Calculated properties

O on C's site with added H near the interface of nitrided SiO2 on the polar faces of 4H-SiC, 0.9 Å into the 4H-SiC from interface 1, the Si face, (0001), of 4H-SiC against nitrided SiO2 by r²SCAN (remark: one site in one model; a metastable level in HSE06; the same calculation in HSE06 missed its lab check) -> ε(+3/+2) − E_VBM, 4H-SiC 0.52 eV, ε(+2/+1) − E_VBM, 4H-SiC 0.15 eV, ε(+1/0) − E_VBM, 4H-SiC 2.23 eV, ε(0/-1) − E_VBM, 4H-SiC 2.30 eV